Relaxed structures from a DFT study of interstitial O near the interface of amorphous HfO2 on amorphous InGaZnO4

They can include metastable forms and reference structures, such as a clean host or a free molecule. Learned potentials proposed many of the starting structures, and made any amorphous part.

A periodic cell (Ga20Hf40In20O161Zn20, charge -1, net moment 1 μB), relaxed in r2SCAN:
261
Lattice="11 0 0 0 11 0 0 0 26.3517" pbc="T T T"
O 7.954 1.049 0.036
O 6.115 8.397 0.087
In 1.77 9.326 0.231
O 5.246 0.076 0.464
O 4.404 5.727 0.45
Ga 0.898 4.343 0.719
O 3.481 8.276 0.686
In 9.602 2.138 0.925
O 10.42 5.609 0.868
Zn 5.299 2.02 1.004
O 0.243 7.98 1.115
O 7.695 9.782 1.516
Zn 7.032 7.494 1.583
O 7.234 5.421 1.689
In 4.892 9.565 1.826
In 1.937 1.039 1.931
In 9.749 9.564 1.881
O 0.794 10.3 1.853
O 0.797 2.836 1.98
O 1.884 5.37 1.976
Zn 7.332 0.594 2.064
O 3.718 2.134 2.187
Ga 9.046 5.509 2.223
O 6.719 2.414 2.325
In 3.695 6.586 2.267
O 8.836 7.456 2.303
Ga 0.697 6.773 2.457
O 9.286 3.66 2.632
O 9.318 0.846 2.679
O 5.429 7.747 2.78
O 3.26 10.443 2.843
Zn 2.991 3.762 2.855
Zn 6.288 4.179 2.928
O 2.022 7.832 3.119
O 4.574 4.807 3.427
O 5.912 10.86 3.371
O 10.51 5.926 3.626
Ga 1.665 9.618 3.584
Zn 4.295 0.935 3.726
In 0.145 3.838 3.808
Zn 8.254 2.426 3.882
O 10.393 9.283 3.941
O 1.288 0.624 4.105
O 2.043 3.982 4.545
O 7.722 5.952 4.534
In 9.181 7.576 4.52
In 10.27 0.355 4.653
O 3.733 6.739 4.828
In 5.857 7.168 4.76
Ga 6.91 10.366 4.814
O 6.837 3.235 5.01
O 7.362 8.637 4.952
O 10.193 2.627 5.189
O 8.248 0.63 5.267
O 3.808 1.778 5.382
O 2.123 9.406 5.418
In 3.731 4.719 5.515
Ga 7.32 4.768 5.898
Ga 3.031 7.924 6.007
In 2.098 0.646 6.112
Zn 5.538 2.081 6.062
O 5.978 0.05 6.238
O 5.682 5.557 6.286
O 9.93 7.479 6.475
O 0.078 10.759 6.541
O 4.809 8.368 6.603
Zn 0.432 8.745 6.751
Ga 10.655 3.019 6.957
Ga 7.891 0.905 7.146
O 0.094 4.753 7.348
O 1.881 7.297 7.259
O 8.359 4.806 7.411
Ga 4.946 10.039 7.376
O 3.355 4.403 7.529
O 1.113 2.008 7.555
Ga 9.761 6.044 7.577
O 6.552 2.131 7.715
Zn 5.581 6.902 7.715
O 3.232 10.653 7.667
O 9.273 2.114 7.829
Zn 1.792 5.504 8
O 8.637 10.533 8.109
In 10.612 0.355 8.573
O 7.235 7.184 8.655
O 0.617 9.282 8.713
O 5.901 10.292 8.879
In 7.777 3.379 9.011
Zn 2.124 2.217 9.188
Ga 4.258 4.472 9.217
O 4.494 6.379 9.2
In 7.633 9.11 9.211
Ga 2.38 9.911 9.166
Zn 5.448 1.237 9.345
O 10.255 6.592 9.316
O 3.986 2.657 9.605
O 1.611 0.387 9.844
O 6.109 4.442 9.985
Ga 10.911 8.229 10.038
O 3.581 8.799 9.975
O 2.371 5.297 10.054
O 6.995 1.885 10.371
O 10.049 0.984 10.48
O 9.14 3.89 10.509
In 6.335 6.524 10.534
Ga 3.11 7.027 10.484
O 9.312 8.975 10.59
O 4.484 0.343 10.819
Ga 9.65 5.621 10.768
O 6.485 8.675 11.024
O 1.526 2.616 11.051
O 1.373 7.816 11.084
Ga 4.866 9.604 11.143
In 8.285 0.617 11.345
Zn 0.69 0.648 11.582
Ga 1.732 4.343 11.632
O 8.202 6.368 11.611
In 3.589 1.909 11.781
O 4.511 6.728 11.79
Zn 6.538 3.093 11.918
O 0.036 5.145 11.906
O 3.504 3.986 12.224
In 9.864 3.204 12.433
In 8.578 8.412 12.506
O 0.281 9.945 12.56
O 5.49 1.564 12.941
O 8.069 2.164 12.878
Ga 4.474 5.321 12.921
O 4.335 9.389 12.904
O 7.854 10.437 12.934
Ga 1.04 8.306 12.95
O 10.775 1.542 13.22
O 6.176 4.551 13.192
O 2.541 0.958 13.318
O 10.394 7.446 13.349
O 2.037 6.713 13.47
O 1.186 3.885 13.653
Zn 7.791 5.749 13.671
Zn 5.666 8.416 13.774
O 7.291 7.592 13.862
Zn 10.209 10.712 13.908
O 9.412 4.593 13.987
Hf 0.268 5.705 14.135
Zn 3.271 10.338 14.173
Hf 7.212 1.019 14.492
Hf 1.363 2.077 14.502
O 1.847 8.877 14.747
O 4.297 5.619 14.75
O 5.547 2.33 15.195
O 8.807 10.912 15.235
Hf 3.024 7.217 15.297
Hf 5.667 4.306 15.442
O 0.525 0.29 15.529
O 4.754 8.29 15.51
O 8.277 2.376 15.686
O 7.366 5.208 15.682
O 5.973 10.86 15.737
O 1.687 5.71 15.835
O 2.792 2.584 15.913
O 10.963 2.762 15.937
O 10.227 5.98 15.919
O 3.183 10.789 16.08
Hf 9.182 4.245 16.168
Hf 9.807 1.137 16.486
Hf 4.47 1.228 16.588
Hf 1.281 9.759 16.698
O 7.548 7.846 16.921
Hf 5.995 9.132 16.979
O 10.798 8.25 17.118
O 2.414 7.881 17.175
O 5.39 4.404 17.386
Hf 0.608 6.41 17.432
Hf 1.734 3.312 17.539
O 10.897 4.328 17.677
O 10.261 10.586 17.758
O 5.874 1.556 18.049
O 8.325 4.607 17.97
Hf 6.793 6.124 18.142
O 5.181 7.542 18.072
Hf 9.014 8.703 18.12
O 9.281 1.945 18.292
O 3.459 2.287 18.321
O 7.524 10.103 18.292
O 2.089 10.277 18.412
O 4.878 10.117 18.484
O 2.127 5.124 18.567
O 0.978 1.954 18.742
Hf 3.53 8.543 19.024
Hf 5.238 3.274 19.172
Hf 9.812 3.724 19.284
O 10.614 6.177 19.326
O 8.163 7.175 19.256
Hf 9.866 0.414 19.637
Hf 6.307 0.295 19.688
Hf 2.592 0.834 19.727
O 5.865 5.328 19.74
O 1.691 7.775 19.724
O 10.022 9.104 19.908
O 6.856 2.538 20.196
O 4.588 1.294 20.406
Hf 1.401 5.767 20.367
O 8.662 4.748 20.541
O 3.02 9.942 20.634
O 8.171 0.074 20.685
O 0.605 0.196 20.691
O 0.408 4.06 20.737
O 4.276 7.64 20.692
O 9.747 2.169 20.763
O 4.18 3.857 20.806
Hf 9.286 6.631 20.938
Hf 0.825 9.124 21.053
O 2.305 2.037 21.399
O 6.027 9.963 21.437
Hf 4.699 5.755 21.584
Hf 7.537 3.583 21.768
O 0.173 7.052 21.76
Hf 0.415 2.276 21.89
O 7.968 7.836 21.86
O 2.566 5.937 21.983
Hf 4.156 2.353 22.333
O 6.531 5.244 22.304
Hf 4.224 9.234 22.267
Hf 7.943 9.794 22.321
O 10.126 9.575 22.538
O 2.122 8.693 22.612
O 4.06 0.236 22.852
O 6.191 2.439 22.9
O 8.966 5.628 22.869
O 5.129 7.41 23.108
O 8.763 2.903 23.237
O 4.182 4.304 23.223
O 0.647 0.836 23.462
O 0.447 3.42 23.543
Hf 1.563 6.967 23.451
Hf 7.27 6.759 23.58
O 8.555 0.155 23.935
O 7.3 8.812 24.07
O 3.298 2.132 24.31
Hf 9.723 4.424 24.353
Hf 10.423 10.432 24.355
O 3.994 9.277 24.528
O 6.162 0.326 24.57
Hf 7.372 1.993 24.569
O 0.116 6.034 24.59
O 2.978 6.346 24.705
Hf 4.166 0.253 24.878
O 5.92 5.851 24.899
O 0.648 8.642 24.878
Hf 1.238 2.06 25.019
Hf 4.03 4.354 25.187
O 8.511 6.398 25.261
Hf 4.599 7.42 25.346
O 8.251 3.632 25.58
O 5.596 3.078 25.747
Hf 7.304 10.027 25.775
O 10.836 0.791 25.923
O 10.76 3.33 25.935
Hf 10.188 7.296 25.857
O 9.332 9.269 25.867
O 2.283 3.7 26.01
O 2.424 0.395 26.122
Zn 6.853 4.812 26.257

A periodic cell (Ga20Hf40In20O161Zn20, charge -2), relaxed in r2SCAN:
261
Lattice="11 0 0 0 11 0 0 0 26.3517" pbc="T T T"
O 7.971 1.06 0.064
O 6.132 8.374 0.107
In 1.812 9.281 0.237
O 5.293 0.042 0.458
O 4.447 5.689 0.46
Ga 0.897 4.327 0.702
O 3.517 8.234 0.699
O 10.409 5.558 0.844
In 9.658 2.091 0.946
Zn 5.355 1.986 1.01
O 0.289 7.925 1.129
O 7.712 9.757 1.528
Zn 7.077 7.472 1.58
O 7.262 5.39 1.712
In 4.938 9.529 1.823
O 0.834 10.254 1.847
In 1.958 1.007 1.902
O 1.911 5.357 1.942
In 9.779 9.538 1.883
O 0.812 2.809 1.959
Zn 7.388 0.571 2.091
O 3.735 2.106 2.139
Ga 9.078 5.475 2.227
In 3.744 6.557 2.278
O 8.876 7.427 2.297
O 6.727 2.361 2.385
Ga 0.752 6.751 2.482
O 9.387 0.763 2.65
O 9.306 3.618 2.636
Zn 3.015 3.737 2.795
O 5.485 7.715 2.777
O 3.297 10.421 2.815
Zn 6.355 4.144 2.974
O 2.07 7.808 3.147
O 4.612 4.75 3.4
O 5.933 10.813 3.362
O 10.548 5.889 3.614
Ga 1.712 9.606 3.577
Zn 4.338 0.925 3.684
In 0.178 3.802 3.804
Zn 8.296 2.412 3.937
O 10.444 9.24 3.937
O 1.323 0.596 4.083
O 2.083 3.986 4.483
In 9.242 7.547 4.529
In 10.307 0.306 4.645
O 7.798 5.92 4.566
O 3.824 6.719 4.771
In 5.936 7.15 4.753
Ga 6.94 10.337 4.797
O 7.425 8.62 4.938
O 6.858 3.263 5.024
O 10.188 2.568 5.138
O 8.265 0.63 5.203
O 3.866 1.778 5.326
In 3.794 4.69 5.446
O 2.188 9.401 5.409
Ga 3.085 7.891 5.943
Ga 7.36 4.764 5.959
In 2.148 0.64 6.092
Zn 5.557 2.084 6.067
O 6.03 0.034 6.231
O 5.746 5.608 6.309
O 9.98 7.447 6.486
O 0.117 10.741 6.53
O 4.837 8.38 6.582
Zn 0.531 8.706 6.749
Ga 10.713 2.911 6.904
Ga 7.881 0.859 7.091
O 1.915 7.171 7.11
O 0.131 4.675 7.183
O 1.303 2.129 7.357
O 3.445 4.353 7.436
Ga 4.959 10.05 7.363
O 8.37 4.795 7.492
Ga 9.842 5.955 7.515
O 6.605 2.119 7.689
Zn 5.609 6.965 7.727
O 3.281 10.719 7.664
O 9.336 2.017 7.807
Zn 1.827 5.399 7.874
O 8.596 10.382 7.899
In 10.506 0.134 8.565
O 0.789 9.194 8.679
O 7.106 7.326 8.865
O 5.858 10.333 8.895
Zn 2.154 2.22 9.087
In 7.869 3.208 9.065
Ga 4.303 4.419 9.126
O 4.562 6.296 9.178
O 10.377 6.394 9.257
In 7.66 9.234 9.32
Ga 2.542 10.116 9.302
Zn 5.382 1.238 9.377
O 1.369 0.47 9.59
O 4.002 2.662 9.576
O 2.402 5.275 9.894
Ga 0.042 8.062 9.886
O 3.695 8.782 9.917
O 6.156 4.309 9.955
O 9.797 0.673 10.449
O 6.975 1.758 10.379
Ga 3.201 7.019 10.383
In 6.366 6.301 10.545
O 9.441 8.745 10.461
O 3.901 0.288 10.556
O 9.17 3.789 10.591
Ga 9.7 5.529 10.744
O 1.565 2.609 10.963
O 1.47 7.668 10.99
Ga 4.854 9.815 11.097
O 6.731 9.588 11.254
Zn 0.563 0.772 11.368
Ga 1.714 4.367 11.422
O 8.231 6.316 11.533
In 8.085 0.432 11.575
O 4.615 6.751 11.75
In 3.588 1.937 11.879
Zn 6.463 3.027 11.89
O 0.091 5.138 11.909
O 3.384 4.08 12.22
In 8.718 8.289 12.433
O 1.051 10.087 12.535
In 9.701 3.208 12.621
O 5.468 1.531 12.812
Ga 1.22 8.28 12.804
O 4.221 9.507 12.816
O 10.823 1.556 13.034
O 7.966 2.081 12.954
Ga 4.386 5.373 12.966
O 8.807 10.215 13.08
O 6.104 4.562 13.175
O 10.54 7.529 13.246
O 2.142 6.726 13.45
O 2.563 1.273 13.551
O 7.16 7.633 13.613
Zn 5.547 8.471 13.603
Zn 7.607 5.806 13.675
Zn 10.528 10.648 13.659
O 0.989 3.919 13.862
O 9.271 4.806 13.924
Zn 2.918 10.4 13.982
Hf 0.277 5.776 14.136
Hf 6.64 1.44 14.565
Hf 1.121 2.121 14.599
O 4.304 5.682 14.781
O 1.753 8.827 14.828
O 4.936 2.471 15.345
Hf 3.006 7.267 15.326
O 8.143 0.394 15.435
O 7.4 3.12 15.435
O 4.733 8.361 15.397
O 0.239 0.211 15.452
Hf 5.706 4.358 15.527
O 10.182 2.669 15.588
O 5.611 0.009 15.779
O 1.653 5.819 15.818
O 7.205 5.65 15.911
O 10.183 6.019 15.902
O 2.939 10.82 15.998
Hf 9.007 4.356 16.089
O 2.306 2.525 16.211
Hf 9.581 0.995 16.496
Hf 4.183 1.233 16.7
Hf 1.253 9.799 16.733
Hf 5.836 9.216 16.829
O 7.539 8.275 16.899
O 2.393 7.949 17.227
O 10.757 8.257 17.168
Hf 0.573 6.426 17.416
O 10.946 4.227 17.529
O 5.322 4.444 17.45
O 10.405 10.613 17.839
Hf 1.781 3.391 17.898
O 5.119 7.55 17.948
O 8.314 4.622 17.96
O 5.776 1.55 18.097
Hf 6.704 6.181 18.07
O 9.229 2.008 18.243
Hf 9.036 8.799 18.173
O 2.21 10.371 18.405
O 3.436 2.299 18.496
O 2.143 5.294 18.614
O 5.01 10.06 18.552
O 7.944 10.489 18.589
O 0.92 2.018 19.002
Hf 3.506 8.571 19.04
O 8.111 7.206 19.149
Hf 5.266 3.294 19.195
Hf 9.804 3.818 19.215
O 10.581 6.087 19.268
Hf 9.671 0.53 19.635
O 5.849 5.367 19.725
Hf 6.31 0.349 19.782
O 1.636 7.849 19.761
Hf 2.544 0.823 19.856
O 9.949 8.859 20.04
O 6.866 2.546 20.211
Hf 1.372 5.855 20.421
O 4.58 1.275 20.502
O 8.639 4.819 20.496
O 0.463 0.167 20.704
O 9.647 2.31 20.737
O 0.45 4.091 20.716
O 4.259 7.638 20.674
O 2.999 9.95 20.682
O 4.179 3.851 20.821
Hf 9.252 6.72 20.855
O 8.153 0.209 20.96
Hf 0.736 9.137 21.128
O 2.283 2.019 21.521
O 6.019 9.93 21.465
Hf 4.72 5.746 21.572
Hf 7.648 3.572 21.766
O 0.144 7.012 21.78
Hf 0.363 2.317 21.864
O 7.921 7.814 21.869
O 2.579 5.944 22.006
O 6.541 5.203 22.288
Hf 4.216 9.217 22.282
Hf 4.183 2.356 22.362
Hf 7.924 9.775 22.393
O 2.097 8.684 22.64
O 10.108 9.508 22.614
O 4.061 0.216 22.882
O 6.24 2.458 22.906
O 8.953 5.56 22.851
O 5.125 7.381 23.099
O 4.192 4.302 23.237
O 8.836 2.838 23.258
O 0.595 0.841 23.455
O 0.475 3.431 23.527
Hf 1.577 6.95 23.48
Hf 7.281 6.707 23.569
O 8.566 0.104 24.023
O 7.289 8.768 24.116
O 3.331 2.124 24.343
Hf 9.726 4.426 24.361
Hf 10.442 10.411 24.399
O 4.015 9.251 24.54
O 6.184 0.318 24.566
Hf 7.4 1.986 24.571
O 0.129 6.017 24.604
O 2.988 6.339 24.738
Hf 4.189 0.233 24.892
O 5.936 5.83 24.898
O 0.664 8.616 24.907
Hf 1.248 2.049 24.988
Hf 4.042 4.328 25.197
O 8.536 6.386 25.243
Hf 4.632 7.398 25.345
O 8.228 3.654 25.546
O 5.61 3.061 25.765
Hf 7.319 10.021 25.794
O 10.885 0.764 25.95
O 10.76 3.292 25.918
Hf 10.202 7.272 25.879
O 9.356 9.246 25.914
O 2.277 3.695 25.993
O 2.448 0.355 26.114
Zn 6.831 4.792 26.287

A periodic cell (Ga20Hf40In20O161Zn20, net moment 2 μB), relaxed in r2SCAN:
261
Lattice="11 0 0 0 11 0 0 0 26.3517" pbc="T T T"
O 7.925 1.063 0.052
O 6.097 8.385 0.096
In 1.759 9.289 0.255
O 5.234 0.054 0.465
O 4.398 5.691 0.456
Ga 0.858 4.314 0.715
O 3.484 8.257 0.684
In 9.609 2.096 0.945
O 10.386 5.57 0.873
Zn 5.305 1.991 1.012
O 0.243 7.941 1.126
O 7.657 9.778 1.53
Zn 7.021 7.463 1.566
O 7.217 5.395 1.672
In 4.9 9.555 1.844
In 1.927 1.019 1.932
In 9.732 9.558 1.883
O 0.794 10.268 1.864
O 0.761 2.809 1.974
O 1.867 5.347 1.964
Zn 7.332 0.584 2.114
O 3.704 2.127 2.185
Ga 9.022 5.476 2.237
In 3.669 6.596 2.233
O 8.825 7.438 2.28
O 6.673 2.388 2.392
Ga 0.688 6.748 2.474
O 9.332 0.773 2.642
O 9.251 3.623 2.648
Zn 2.996 3.765 2.835
O 5.418 7.724 2.758
O 3.258 10.429 2.847
Zn 6.253 4.181 2.911
O 2.018 7.808 3.128
O 4.557 4.856 3.436
O 5.892 10.836 3.42
O 10.49 5.899 3.624
Ga 1.668 9.602 3.588
Zn 4.289 0.939 3.728
In 0.141 3.821 3.81
Zn 8.214 2.442 3.938
O 10.385 9.264 3.941
O 1.282 0.613 4.092
O 2.056 3.966 4.528
O 7.696 5.932 4.471
In 9.161 7.57 4.497
In 10.253 0.348 4.628
In 5.85 7.165 4.724
O 3.738 6.824 4.888
Ga 6.885 10.352 4.865
O 7.343 8.621 4.962
O 6.784 3.227 5.077
O 8.216 0.652 5.216
O 10.171 2.595 5.155
O 3.819 1.74 5.406
O 2.113 9.417 5.44
In 3.694 4.801 5.49
Ga 7.295 4.791 5.875
In 2.08 0.652 6.097
Zn 5.503 2.093 6.144
Ga 3.068 7.991 6.102
O 5.68 5.615 6.295
O 6.054 0.041 6.369
O 9.955 7.477 6.427
O 0.055 10.771 6.519
O 4.815 8.469 6.7
Zn 0.415 8.778 6.684
Ga 10.643 2.996 6.926
Ga 7.881 0.908 7.113
O 0.149 4.741 7.14
O 8.366 4.838 7.343
O 1.883 7.351 7.319
O 1.105 2 7.525
O 3.312 4.605 7.523
Ga 9.814 5.995 7.471
Ga 4.964 10.11 7.519
Zn 5.687 6.988 7.688
O 3.245 10.738 7.697
O 6.551 2.113 7.79
O 9.265 2.073 7.773
O 8.622 10.455 7.95
Zn 1.691 5.576 8.06
In 10.541 0.327 8.564
O 7.281 7.341 8.682
O 0.653 9.344 8.665
In 7.743 3.428 9.002
Zn 2.204 2.23 9.106
O 4.023 2.767 9.083
O 5.83 10.427 9.118
Ga 4.271 4.665 9.178
O 10.515 6.49 9.166
O 4.556 6.61 9.217
Ga 2.358 9.992 9.157
In 7.744 9.241 9.298
Zn 5.446 1.467 9.426
O 6.105 4.604 9.687
O 1.571 0.477 9.836
O 9.543 3.97 9.836
Ga 0.063 8.123 9.886
O 3.622 9 10.03
O 2.559 5.372 10.086
O 9.703 0.777 10.417
O 7.029 1.983 10.477
In 6.413 6.576 10.473
Ga 3.257 7.16 10.507
O 9.452 8.691 10.495
Ga 9.82 5.57 10.64
O 1.374 2.875 10.769
O 4.455 0.77 10.972
O 1.486 7.776 10.993
Ga 4.995 9.927 10.968
O 6.648 8.873 11.126
In 10.367 2.59 11.192
O 8.246 6.08 11.497
Ga 1.868 4.411 11.65
Zn 1.748 0.818 11.71
In 8.033 0.734 11.805
O 0.125 5.215 11.876
O 4.724 6.766 11.897
O 3.668 3.952 12.082
O 8.546 2.776 12.277
In 8.68 8.248 12.386
In 4.699 2.159 12.572
O 4.462 9.59 12.727
O 1.376 10.041 12.678
Zn 7.876 4.521 12.826
O 0.109 1.482 12.86
Ga 1.284 8.211 12.879
O 8.877 10.254 12.95
Ga 4.525 5.286 12.984
O 6.376 1.034 13.193
O 2.841 1.396 13.317
O 6.029 4.181 13.334
O 10.546 7.538 13.267
O 2.218 6.623 13.367
Zn 10.651 10.651 13.446
Zn 5.614 8.299 13.46
O 1.319 3.988 13.635
O 7.328 7.578 13.754
Zn 3.103 10.388 13.797
Hf 0.175 5.704 14.028
O 9.329 4.811 14.062
Hf 1.206 2.201 14.407
O 4.271 5.452 14.819
O 1.687 8.578 14.867
Hf 6.725 1.146 15.123
O 0.364 0.131 15.339
Hf 3.008 7.085 15.305
Zn 8.284 7.063 15.312
O 4.775 8.152 15.282
O 4.946 2.282 15.411
O 10.427 2.659 15.511
O 7.52 2.989 15.546
Hf 5.768 4.208 15.545
O 8.373 0.203 15.598
O 3.012 10.656 15.674
O 1.514 5.736 15.784
O 7.177 5.586 16.047
O 9.998 6.169 15.954
O 5.577 10.781 16.014
O 2.304 2.343 16.145
Hf 9.111 4.238 16.103
Hf 9.861 0.967 16.491
Hf 1.372 9.754 16.591
O 7.719 8.383 16.67
Hf 3.981 1.03 16.795
Hf 5.83 8.931 16.808
O 2.502 7.906 17.217
O 10.827 8.289 17.175
O 10.911 4.267 17.439
Hf 0.564 6.445 17.436
O 5.361 4.258 17.493
Hf 1.767 3.4 17.762
O 5.216 7.303 17.918
O 10.52 10.613 17.869
O 8.356 4.512 17.979
O 5.657 1.371 18.09
O 2.465 10.756 18.058
O 9.299 1.995 18.166
Hf 6.733 5.889 18.229
Hf 9.094 8.793 18.187
O 3.368 2.331 18.477
O 2.116 5.255 18.585
O 5.112 9.783 18.598
O 7.995 10.441 18.62
O 0.862 2.173 18.971
O 8.111 7.176 19.055
Hf 3.594 8.4 19.067
Hf 5.191 3.129 19.227
Hf 9.876 3.8 19.228
O 10.579 6.031 19.256
Hf 9.64 0.536 19.612
O 1.625 7.809 19.688
Hf 6.287 0.21 19.781
Hf 2.493 0.831 19.833
O 5.876 5.142 19.837
O 9.959 8.765 20.034
O 6.841 2.392 20.168
Hf 1.383 5.821 20.431
O 4.516 1.216 20.467
O 8.632 4.778 20.49
O 2.957 9.885 20.526
O 0.474 0.12 20.586
O 9.63 2.284 20.715
O 4.263 7.48 20.658
O 0.404 4.117 20.803
O 4.117 3.772 20.856
Hf 9.251 6.693 20.863
O 8.14 0.16 20.959
Hf 0.737 9.098 21.09
O 2.222 1.996 21.521
O 5.979 9.886 21.455
Hf 7.593 3.492 21.691
Hf 4.696 5.623 21.665
O 0.157 7.002 21.752
O 7.882 7.793 21.821
Hf 0.321 2.33 21.906
O 2.555 5.911 22.035
O 6.552 5.137 22.341
Hf 4.182 9.183 22.29
Hf 4.132 2.296 22.378
Hf 7.92 9.742 22.39
O 2.098 8.668 22.592
O 10.091 9.502 22.587
O 8.993 5.641 22.836
O 4.008 0.166 22.861
O 6.2 2.4 22.869
O 5.099 7.367 23.092
O 8.807 2.853 23.196
O 4.173 4.258 23.265
O 0.555 0.837 23.448
Hf 1.55 6.947 23.497
O 0.456 3.432 23.553
Hf 7.278 6.694 23.562
O 8.537 0.1 24.009
O 7.289 8.746 24.11
O 3.284 2.074 24.335
Hf 9.698 4.431 24.333
Hf 10.412 10.399 24.392
Hf 7.376 1.961 24.54
O 3.984 9.229 24.509
O 6.14 0.3 24.566
O 0.113 6.011 24.619
O 2.963 6.33 24.733
Hf 4.146 0.206 24.899
O 5.914 5.841 24.9
O 0.64 8.611 24.892
Hf 1.211 2.031 25.01
Hf 4.006 4.326 25.233
O 8.515 6.343 25.244
Hf 4.612 7.396 25.341
O 8.2 3.629 25.494
O 5.569 3.062 25.767
Hf 7.291 10.019 25.797
O 10.841 0.752 25.941
O 10.718 3.296 25.923
Hf 10.167 7.264 25.884
O 9.323 9.241 25.912
O 2.25 3.665 26.015
O 2.411 0.348 26.126
Zn 6.834 4.778 26.247
